- Cd4Hg3ZnS8 (Pm), V_{Hg}^{×} defect (site 1 of 3), 32-atom cell, μ_i = μ_i(pure element): HSE06 (remark: doubtful: it includes the strain energy of another functional's geometry) formation energy 3.83 eV
- In5SnAs3Te (P1): r2SCAN density 5.508 g/cm³, mean distance to the nearest neighbour 2.695 Å, lattice constant a 6.324 Å, lattice constant b 7.715 Å, lattice constant c 7.746 Å, mean distance from As to its 4 nearest neighbours 2.665 Å
- Mg5Zr2Ta2 (Immm): r2SCAN transverse speed of sound in a polycrystal 2.758 km/s, elastic Debye temperature 328.0 K
- La4OsRhFe2Si8 (Cm): MACE-MPA-0 (machine-learned potential) formation energy -0.75 eV/atom
- Y6Bi3TeSe2 (C2/m): r2SCAN shortest distance between two atoms 2.961 Å
- Ag15In4Sb (P4/mmm), V_{Ag}^{×} defect (site 4 of 6), calculated in a cell of 40 atoms: PBEsol density of states within about 0.4 eV of the Fermi level 0.306 states/eV per atom
- Fe3PtPd2 (Pmmm), (110) slab, film 8.7 angstroms in thickness: r2SCAN work function 4.79 eV
- Sc4AsTe3 (I4/mmm), (100) slab, film 5.7 angstroms in thickness: LDA density of states within about 0.2 eV of the Fermi level 0.746 states/eV per atom
- Fe5Pt4Pd (P4/mmm): r2SCAN formation energy -0.30 eV/atom
- TiVO3 (R32): MS0 (remark: not the ground state) density of states within about 0.4 eV of the Fermi level 0.154 states/eV per atom, spin polarisation near the Fermi level -56.98 %, largest spin moment on one atom 2.110 μB
- Rb4IrO4 (I4/m), neutral O interstitial, 36-atom cell: r2SCAN (remark: not the ground state; doubtful) net spin moment of the cell 12 μB, largest spin moment on one atom 1.374 μB
- Sr2AuCu (P2_1/m), Hf_{Sr} defect (next to 3 Au and 4 Cu), substituted fraction x = 1/16: BEEF-vdW (remark: doubtful: it includes the strain energy of another functional's geometry) substitution energy 1.82 eV
- K4ThO4 (C2/m), (010) slab, film 5.6 angstroms in thickness: r2SCAN electron affinity 1.36 eV
- MgAl6HfN8 (C2/m), Ga_{Al} defect (site 1 of 3), substituted fraction x = 1/12: PBEsol substitution energy 2.54 eV
- IrNi3B2, (100) film, about 11 Å thick ({111} on the underlying cubic axes), with Pd for the outermost Ir: HSE06 calculated band gap 0.00 eV
- cubic perovskite strontium ferrate(IV) (Pm-3m), Sn_{Fe} defect, substituted fraction x = 1/7: r2SCAN (remark: doubtful: two programs disagree under PBEsol) substitution energy -0.36 eV
- In8PoS7Se4 (Cm), short dopant–dopant distance: HSE06 calculated widest gap near the Fermi level 1.823 eV, calculated gap between filled and empty levels 1.823 eV, interaction energy of the pair (negative for attraction) 0.347 eV
- HfZr2Ru3 (P4/mmm), W substituting for Hf, 1 in 4: r2SCAN lattice constant a 3.234 Å, lattice constant c 9.717 Å, mean distance from the doped site to its 8 nearest neighbours 2.752 Å, change in volume per atom -1.165 %
- Sr2FeAuO6 (R-3): PBEsol+DMFT (remark: not the ground state) largest lasting moment of a d shell in the paramagnet 4.401 μB, largest instantaneous moment of a d shell 4.472 μB
- NaLiTe (Pnma), (010) surface, 9.1 Å film: PBEsol electron affinity 2.51 eV
- RuIr2Co, (100) film, about 8 Å thick ({110} on the underlying tetragonal axes), with Ni for the outermost Ru: r2SCAN density of states within about 0.2 eV of the Fermi level 0.978 states/eV per atom, spin polarisation near the Fermi level -7.32 %, largest spin moment on one atom 2.087 μB
- Zn5SSe3Te (R3m), (11-20) slab, film 8.0 angstroms in thickness: r2SCAN surface energy 0.35 J/m2
- Ag4Al3 (R3m), (11-20) slab, film 7.3 angstroms in thickness: r2SCAN mean distance to the nearest neighbour 2.710 Å, distance between the film's outermost nuclei 5.869 Å, shortest distance between two atoms 2.649 Å
- MgNiSi (P4/nmm): PBEsol formation energy -0.43 eV/atom